Calculated properties

| Crystal | Space group | Method | Energy relative to the P6422 structure [meV/atom] |
|---|---|---|---|
| rutile-type silicon(IV) oxide | - | LAK | 215.4 |
| rutile TiO2 | P42/mnm | SevenNet-l3i5 (machine-learned potential) | -8.47 |